Calculated properties

When a free-standing [110] nanowire (d = 0.47 nm) of NiSi2 [Fm-3m, no. 225] (5 atoms per repeat, as Ni2Si3, 300 K, current along the wire) is calculated with r2SCAN meta-GGA (remark: not checked against measurements; magnetic here, unlike the bulk, perhaps spuriously; its moments gain little, and may vanish with more k-points), the Sharvin conductance is 2.49 G₀, the ballistic conductance per unit area is 1.13 ×10¹⁵ S/m², the per-area ballistic conductance ratio (G/A)/(G/A)_bulk is 2.05, the σ/σ_bulk in the constant relaxation time approximation with τ = τ_bulk is 1.79 and the relative contribution of the majority spin channel to the total ballistic conductance is 21 %.
When a free-standing [110] nanowire (d = 1.47 nm) of Al [Fm-3m, no. 225] (30 atoms per repeat, 300 K, current along the wire) is calculated with r2SCAN meta-GGA (remark: not checked against measurements), the Sharvin conductance is 21.5 G₀, the ballistic conductance per unit area is 0.986 ×10¹⁵ S/m², the per-area ballistic conductance ratio (G/A)/(G/A)_bulk is 0.718 and the σ/σ_bulk in the constant relaxation time approximation with τ = τ_bulk is 0.579.
When a free-standing [110] nanowire (d = 0.8 nm) of TaAs [I4_1md, no. 109] (14 atoms per repeat, as Ta7As7, 300 K, current along the wire) is calculated with PBEsol on rescaled r2SCAN geometries (remark: not checked against measurements; partly reconstructed from the ideal cut; very sensitive to the Fermi level), the Sharvin conductance is 0.748 G₀, the ballistic conductance per unit area is 0.117 ×10¹⁵ S/m², the per-area ballistic conductance ratio (G/A)/(G/A)_bulk is 2.68 and the σ/σ_bulk in the constant relaxation time approximation with τ = τ_bulk is 1.97.
We ran r2SCAN meta-GGA on a free-standing [110] nanowire (d = 0.95 nm) of AlPt [P2_13, no. 198] (34 atoms per repeat, as Al17Pt17, 300 K, current along the wire) (remark: not checked against measurements; partly reconstructed from the ideal cut; very sensitive to the Fermi level) and found that its ballistic conductance at E − EF = -0.2 eV is 2.31 G₀, its ballistic conductance at E − EF = -0.1 eV is 1.85 G₀, its ballistic conductance at E − EF = +0.1 eV is 2.23 G₀ and its ballistic conductance at E − EF = +0.2 eV is 1.71 G₀.
When a free-standing 0.66 nm diameter [110] nanowire of CoAl [Pm-3m] (12 atoms per repeat, as Al6Co6, 300 K, current along the wire) is calculated with GGA-PBEsol (remark: not checked against measurements), the ballistic conductance at E − EF = -0.2 eV is 3.50 G₀, the ballistic conductance at E − EF = -0.1 eV is 4.06 G₀, the ballistic conductance at E − EF = +0.1 eV is 3.51 G₀ and the ballistic conductance at E − EF = +0.2 eV is 3.15 G₀.
When a free-standing 1.07 nm diameter [110] nanowire of RhSi [P213] (46 atoms per repeat, as Rh23Si23, 300 K, current along the wire) is calculated with r2SCAN meta-GGA (remark: not checked against measurements), the Sharvin conductance is 1.73 G₀, the ballistic conductance per unit area is 0.150 ×10¹⁵ S/m², the per-area ballistic conductance ratio (G/A)/(G/A)_bulk is 1.53 and the σ/σ_bulk in the constant relaxation time approximation with τ = τ_bulk is 0.790.
When a free-standing 0.59 nm diameter [100] nanowire of IrAl [Pm-3m] (6 atoms per repeat, as Al3Ir3, 300 K, current along the wire) is calculated with PBEsol + non-self-consistent spin-orbit coupling on rescaled r2SCAN geometries (remark: not checked against measurements; functionals differ widely on its moments; its moments gain little, and may vanish with more k-points), the ballistic conductance at E − EF = -0.2 eV is 4.00 G₀, the ballistic conductance at E − EF = -0.1 eV is 4.51 G₀, the ballistic conductance at E − EF = +0.1 eV is 3.98 G₀ and the ballistic conductance at E − EF = +0.2 eV is 3.50 G₀.
We ran RPBE on rescaled PBEsol geometries on a free-standing [110] nanowire (d = 0.98 nm) of Pt [Fm-3m, no. 225] (14 atoms per repeat, 300 K, current along the wire) (remark: not checked against measurements) and found that its Sharvin conductance is 12.9 G₀, its ballistic conductance per unit area is 1.27 ×10¹⁵ S/m², its per-area ballistic conductance ratio (G/A)/(G/A)_bulk is 0.631 and its σ/σ_bulk in the constant relaxation time approximation with τ = τ_bulk is 0.505.
We ran GGA-PBEsol on a free-standing [110] nanowire (d = 0.46 nm) of Co [Fm-3m, no. 225] (4 atoms per repeat, 300 K, current along the wire) (remark: not checked against measurements) and found that its Sharvin conductance is 4.38 G₀, its ballistic conductance per unit area is 2.00 ×10¹⁵ S/m², its per-area ballistic conductance ratio (G/A)/(G/A)_bulk is 1.20, its σ/σ_bulk in the constant relaxation time approximation with τ = τ_bulk is 1.20 and its relative contribution of the majority spin channel to the total ballistic conductance is 34 %.
When a free-standing [100] nanowire (d = 0.48 nm) of AlRh [Pm-3m, no. 221] (4 atoms per repeat, as Al2Rh2, 300 K, current along the wire) is calculated with PBEsol on rescaled r2SCAN geometries (remark: not checked against measurements), the ballistic conductance at E − EF = -0.2 eV is 2.00 G₀, the ballistic conductance at E − EF = -0.1 eV is 2.00 G₀, the ballistic conductance at E − EF = +0.1 eV is 2.44 G₀ and the ballistic conductance at E − EF = +0.2 eV is 2.12 G₀.
When a free-standing 0.42 nm diameter [111] nanowire of NiAl [Pm-3m] (6 atoms per repeat, as Al3Ni3, 300 K, current along the wire) is calculated with PBEsol on rescaled r2SCAN geometries (remark: not checked against measurements), the ballistic conductance at E − EF = -0.2 eV is 2.05 G₀, the ballistic conductance at E − EF = -0.1 eV is 2.73 G₀, the ballistic conductance at E − EF = +0.1 eV is 3.91 G₀ and the ballistic conductance at E − EF = +0.2 eV is 4.00 G₀.
We ran PBEsol on rescaled r2SCAN geometries on a free-standing [100] nanowire (d = 0.46 nm) of MoSi2 [I4/mmm, no. 139] (4 atoms per repeat, as Mo2Si2, 300 K, current along the wire) (remark: not checked against measurements; functionals differ widely on its moments) and found that its Sharvin conductance is 3.01 G₀, its ballistic conductance per unit area is 1.40 ×10¹⁵ S/m², its per-area ballistic conductance ratio (G/A)/(G/A)_bulk is 11.9 and its σ/σ_bulk in the constant relaxation time approximation with τ = τ_bulk is 13.7.
We ran RPBE on rescaled r2SCAN geometries on a free-standing [100] nanowire (d = 0.57 nm) of Au [Fm-3m, no. 225] (6 atoms per repeat, 300 K, current along the wire) (remark: not checked against measurements; partly reconstructed from the ideal cut) and found that its ballistic conductance at E − EF = -0.2 eV is 3.00 G₀, its ballistic conductance at E − EF = -0.1 eV is 3.00 G₀, its ballistic conductance at E − EF = +0.1 eV is 3.00 G₀ and its ballistic conductance at E − EF = +0.2 eV is 3.00 G₀.
When a free-standing [100] nanowire (d = 1.55 nm) of Ag [Fm-3m, no. 225] (45 atoms per repeat, 300 K, current along the wire) is calculated with r2SCAN meta-GGA (remark: not checked against measurements), the Sharvin conductance is 18.5 G₀, the ballistic conductance per unit area is 0.754 ×10¹⁵ S/m², the per-area ballistic conductance ratio (G/A)/(G/A)_bulk is 0.881 and the σ/σ_bulk in the constant relaxation time approximation with τ = τ_bulk is 0.712.
We ran RPBE on rescaled r2SCAN geometries on a free-standing 0.94 nm diameter [111] nanowire of TiN [Fm-3m] (54 atoms per repeat, as Ti27N27, 300 K, current along the wire) (remark: not checked against measurements; functionals differ widely on its moments; the k-mesh may miscount a channel) and found that its ballistic conductance at E − EF = -0.2 eV is 3.20 G₀, its ballistic conductance at E − EF = -0.1 eV is 2.08 G₀, its ballistic conductance at E − EF = +0.1 eV is 2.14 G₀ and its ballistic conductance at E − EF = +0.2 eV is 1.79 G₀.
When a free-standing [001] nanowire (d = 1.07 nm) of NiSi [Pnma, no. 62] (42 atoms per repeat, as Ni21Si21, 300 K, current along the wire) is calculated with RPBE on rescaled r2SCAN geometries (remark: not checked against measurements; partly reconstructed from the ideal cut), the Sharvin conductance is 3.74 G₀, the ballistic conductance per unit area is 0.313 ×10¹⁵ S/m², the per-area ballistic conductance ratio (G/A)/(G/A)_bulk is 0.639 and the σ/σ_bulk in the constant relaxation time approximation with τ = τ_bulk is 0.192.
We ran PBEsol on rescaled r2SCAN geometries on a free-standing [100] nanowire (d = 1.7 nm) of W [Im-3m, no. 229] (45 atoms per repeat, 300 K, current along the wire) (remark: not checked against measurements; the k-mesh may miscount a channel) and found that its Sharvin conductance is 28.2 G₀, its ballistic conductance per unit area is 0.975 ×10¹⁵ S/m², its per-area ballistic conductance ratio (G/A)/(G/A)_bulk is 0.985 and its σ/σ_bulk in the constant relaxation time approximation with τ = τ_bulk is 0.540.
When a free-standing 0.82 nm diameter [110] nanowire of Ir [Fm-3m] (10 atoms per repeat, 300 K, current along the wire) is calculated with PBEsol + non-self-consistent spin-orbit coupling on rescaled r2SCAN geometries (remark: not checked against measurements; functionals differ widely on its moments), the ballistic conductance at E − EF = -0.2 eV is 9.37 G₀, the ballistic conductance at E − EF = -0.1 eV is 9.65 G₀, the ballistic conductance at E − EF = +0.1 eV is 10.8 G₀ and the ballistic conductance at E − EF = +0.2 eV is 10.7 G₀.
When a free-standing [110] nanowire (d = 1.04 nm) of Mo [Im-3m, no. 229] (24 atoms per repeat, 300 K, current along the wire) is calculated with PBEsol on rescaled r2SCAN geometries (remark: not checked against measurements), the Sharvin conductance is 7.81 G₀, the ballistic conductance per unit area is 0.729 ×10¹⁵ S/m², the per-area ballistic conductance ratio (G/A)/(G/A)_bulk is 0.590, the σ/σ_bulk in the constant relaxation time approximation with τ = τ_bulk is 0.244 and the relative contribution of the majority spin channel to the total ballistic conductance is 49 %.
We ran r2SCAN meta-GGA on a free-standing [0001] nanowire (d = 0.73 nm) of Os [P6_3/mmc, no. 194] (13 atoms per repeat, 300 K, current along the wire) (remark: not checked against measurements; magnetic here, unlike the bulk, perhaps spuriously; functionals differ widely on its moments; a lower magnetic state may have been missed) and found that its Sharvin conductance is 5.51 G₀, its ballistic conductance per unit area is 1.01 ×10¹⁵ S/m², its per-area ballistic conductance ratio (G/A)/(G/A)_bulk is 0.702, its σ/σ_bulk in the constant relaxation time approximation with τ = τ_bulk is 0.350 and its relative contribution of the majority spin channel to the total ballistic conductance is 81 %.
We ran PBEsol on rescaled r2SCAN geometries on a free-standing [111] nanowire (d = 1.27 nm) of Cu [Fm-3m, no. 225] (69 atoms per repeat, 300 K, current along the wire) (remark: not checked against measurements) and found that its ballistic conductance at E − EF = -0.2 eV is 11.9 G₀, its ballistic conductance at E − EF = -0.1 eV is 13.4 G₀, its ballistic conductance at E − EF = +0.1 eV is 11.1 G₀ and its ballistic conductance at E − EF = +0.2 eV is 10.8 G₀.
When a free-standing [110] nanowire (d = 0.83 nm) of Ta [Im-3m, no. 229] (14 atoms per repeat, 300 K, current along the wire) is calculated with RPBE on rescaled r2SCAN geometries (remark: not checked against measurements; functionals differ widely on its moments), the ballistic conductance at E − EF = -0.2 eV is 5.71 G₀, the ballistic conductance at E − EF = -0.1 eV is 5.27 G₀, the ballistic conductance at E − EF = +0.1 eV is 6.11 G₀ and the ballistic conductance at E − EF = +0.2 eV is 6.81 G₀.
We ran PBEsol on rescaled r2SCAN geometries on a free-standing 1.58 nm diameter [2-1-10] nanowire of MoP [P-6m2] (44 atoms per repeat, as Mo22P22, 300 K, current along the wire) (remark: not checked against measurements; functionals differ widely on its moments; the k-mesh may miscount a channel) and found that its Sharvin conductance is 10.7 G₀, its ballistic conductance per unit area is 0.430 ×10¹⁵ S/m², its per-area ballistic conductance ratio (G/A)/(G/A)_bulk is 0.684 and its σ/σ_bulk in the constant relaxation time approximation with τ = τ_bulk is 0.315.
When a free-standing [110] nanowire (d = 0.95 nm) of WSi2 [I4/mmm, no. 139] (24 atoms per repeat, as W8Si16, 300 K, current along the wire) is calculated with r2SCAN meta-GGA (remark: not checked against measurements; partly reconstructed from the ideal cut), the ballistic conductance at E − EF = -0.2 eV is 2.87 G₀, the ballistic conductance at E − EF = -0.1 eV is 2.65 G₀, the ballistic conductance at E − EF = +0.1 eV is 2.69 G₀ and the ballistic conductance at E − EF = +0.2 eV is 1.94 G₀.
When a free-standing [100] nanowire (d = 0.62 nm) of IrSi [Pnma, no. 62] (12 atoms per repeat, as Ir6Si6, 300 K, current along the wire) is calculated with RPBE on rescaled r2SCAN geometries (remark: not checked against measurements; functionals differ widely on its moments), the Sharvin conductance is 2.64 G₀, the ballistic conductance per unit area is 0.656 ×10¹⁵ S/m², the per-area ballistic conductance ratio (G/A)/(G/A)_bulk is 3.32, the σ/σ_bulk in the constant relaxation time approximation with τ = τ_bulk is 5.46 and the relative contribution of the majority spin channel to the total ballistic conductance is 42 %.
When a free-standing 0.58 nm diameter [2-1-10] nanowire of Pd2Si [P-62m] (12 atoms per repeat, as Pd8Si4, 300 K, current along the wire) is calculated with r2SCAN meta-GGA (remark: not checked against measurements; partly reconstructed from the ideal cut), the ballistic conductance at E − EF = -0.2 eV is 1.33 G₀, the ballistic conductance at E − EF = -0.1 eV is 1.62 G₀, the ballistic conductance at E − EF = +0.1 eV is 1.73 G₀ and the ballistic conductance at E − EF = +0.2 eV is 1.09 G₀.
We ran RPBE on rescaled r2SCAN geometries on a free-standing [001] nanowire (d = 0.96 nm) of Al2Cu [I4/mcm, no. 140] (24 atoms per repeat, as Al16Cu8, 300 K, current along the wire) (remark: not checked against measurements; partly reconstructed from the ideal cut; very sensitive to the Fermi level) and found that its Sharvin conductance is 5.37 G₀, its ballistic conductance per unit area is 0.556 ×10¹⁵ S/m², its per-area ballistic conductance ratio (G/A)/(G/A)_bulk is 0.493 and its σ/σ_bulk in the constant relaxation time approximation with τ = τ_bulk is 0.251.
When a free-standing [100] nanowire (d = 0.78 nm) of NbP [I4_1md, no. 109] (10 atoms per repeat, as Nb5P5, 300 K, current along the wire) is calculated with r2SCAN meta-GGA (remark: not checked against measurements), the Sharvin conductance is 3.37 G₀, the ballistic conductance per unit area is 0.544 ×10¹⁵ S/m², the per-area ballistic conductance ratio (G/A)/(G/A)_bulk is 9.01 and the σ/σ_bulk in the constant relaxation time approximation with τ = τ_bulk is 7.67.
When a free-standing [001] nanowire (d = 0.95 nm) of AlTi [P4/mmm, no. 123] (indices of the four-atom cell, 18 atoms per repeat, as Al9Ti9, 300 K, current along the wire) is calculated with PBEsol on rescaled r2SCAN geometries (remark: not checked against measurements), the ballistic conductance at E − EF = -0.2 eV is 4.01 G₀, the ballistic conductance at E − EF = -0.1 eV is 3.79 G₀, the ballistic conductance at E − EF = +0.1 eV is 4.14 G₀ and the ballistic conductance at E − EF = +0.2 eV is 3.27 G₀.
We ran PBEsol on rescaled r2SCAN geometries on a free-standing 0.55 nm diameter [110] nanowire of Mo2N [I41/amd] (12 atoms per repeat, as Mo8N4, 300 K, current along the wire) (remark: not checked against measurements; partly reconstructed from the ideal cut; functionals differ widely on its moments; its moments gain little, and may vanish with more k-points; gapped, so only thermal carriers conduct and the value is very unsure) and found that its Sharvin conductance is 0.432 G₀, its ballistic conductance per unit area is 0.142 ×10¹⁵ S/m², its per-area ballistic conductance ratio (G/A)/(G/A)_bulk is 0.152 and its σ/σ_bulk in the constant relaxation time approximation with τ = τ_bulk is 0.0364.
When a free-standing [100] nanowire (d = 0.47 nm) of TiSi2 [Fddd, no. 70] (with a the shortest axis and c the longest, 6 atoms per repeat, as Ti2Si4, 300 K, current along the wire) is calculated with r2SCAN meta-GGA (remark: not checked against measurements; partly reconstructed from the ideal cut; magnetic here, unlike the bulk, perhaps spuriously; another spin state competes), the ballistic conductance at E − EF = -0.2 eV is 0.945 G₀, the ballistic conductance at E − EF = -0.1 eV is 0.0803 G₀, the ballistic conductance at E − EF = +0.1 eV is 0.0709 G₀ and the ballistic conductance at E − EF = +0.2 eV is 0.880 G₀.
When a free-standing [110] nanowire (d = 0.96 nm) of Rh [Fm-3m, no. 225] (14 atoms per repeat, 300 K, current along the wire) is calculated with r2SCAN meta-GGA (remark: not checked against measurements; magnetic here, unlike the bulk, perhaps spuriously; functionals differ widely on its moments), the ballistic conductance at E − EF = -0.2 eV is 16.3 G₀, the ballistic conductance at E − EF = -0.1 eV is 15.7 G₀, the ballistic conductance at E − EF = +0.1 eV is 14.6 G₀ and the ballistic conductance at E − EF = +0.2 eV is 15.0 G₀.